Calculated properties

At the LDA level, cobalt phosphoselenide (Pca21) shows a calculated smallest direct gap of 1.220 eV.

According to LDA, neutral antisite magnesium on the tin sublattice (MgSn) in MgLaSn (P63/mmc) (36-atom cell) has a density of states within about 0.4 eV of the Fermi level of 0.533 states/eV per atom.